First-principles data

- Mo(110) on a Ta2N(10-10) substrate: r²SCAN+rVV10 ideal work of separation (W_sep) 4.41 J/m^2, minimum distance across the interface d_min 2.19 Å, ΔΦ (Mo relative to Ta2N) 0.381 eV
- wülfingite (ZnO2H2): r²SCAN+rVV10 shear elastic modulus 16 GPa, elastic modulus (E) 45 GPa
- Fm-3m HoTe(100) on C2/c Bi2Se3O10(110): r²SCAN+rVV10 (remark: this method failed a lab check: work of separation) ideal work of separation (W_sep) 1.14 J/m^2
- trigonal Si3N4(10-10) on a Bi2In4S9(001) substrate: r²SCAN+rVV10 ideal work of separation (W_sep) 1.63 J/m^2, minimum distance across the interface d_min 2.04 Å, interface dipole 0.490 eV
- CaSe(100)/LaCuO2(01-12): r²SCAN+rVV10 with HSE06 band edges valence band discontinuity ΔEv (positive if higher in CaSe) 0.926 eV, conduction band discontinuity ΔEc (positive if higher in CaSe) -0.0447 eV
- TiRu(111) on an Au(111) substrate: r²SCAN+rVV10 ideal work of separation (W_sep) 3.37 J/m^2, minimum distance across the interface d_min 2.61 Å, ΔΦ (TiRu relative to Au) -0.910 eV
- Rh(111) on Sr-ended SrHfO3(010) (orthorhombic perovskite structure): r²SCAN+rVV10 with HSE06 band edges n-type barrier height 2.77 eV
- R-3c AlF3(11-20) on I-42d CdSnAs2(110): r²SCAN+rVV10 with HSE06 band edges valence band discontinuity ΔEv (positive if higher in AlF3) -6.85 eV, conduction band discontinuity ΔEc (positive if higher in AlF3) 3.70 eV